Computed values

compound	symmetry	case	theory	remark	result
La3Cu2BiO8	P4mm	-	r2SCAN meta-GGA	-	DOS spin polarization near EF -1.04 %; highest spin magnetic moment among all atomic sites 0.037 μB
trigonal Ba3Fe2PbO9	P-3m1	-	r2SCAN meta-GGA	doubtful	DOS spin polarization near EF 71.29 %
L21 Co2FeSi	-	Sb_Si defect, on 1 of 8 sublattice sites	DFT (PBEsol)	doubtful	DOS spin polarization near EF -66.10 %
Co2Ni	-	(001)-oriented film, thickness ≈ 10 Å, indexed as {100} in the underlying cubic cell	HSEsol	doubtful	DOS spin polarization near EF -15.26 %